* ordered SnS0.5Te0.25Se0.25 (#6), +2.4% isotropic strain within the (001) plane: DFT (LDA) CBM effective mass 0.28 m₀
* VRu2NiSi2 (Pmc21): DFT-PBE mass density 8.025 g/cc, mean distance to the closest neighbouring atom 2.447 angstrom, lattice constant a 3.987 angstrom, b 7.585 angstrom, unit cell dimension c 5.035 angstrom, Ru-site bond length averaged over the 4 nearest neighbours 2.463 angstrom
* LaHfN2 (#123): LDA (VWN) density of electronic states g(E) within roughly 0.2 eV on either side of the Fermi level 0.261 states/eV per atom, average Fermi velocity 7.577 10⁵ m/s
* MnFePtNi (#99): revTPSS magnetic moment per atom 1.9 Bohr magnetons per atom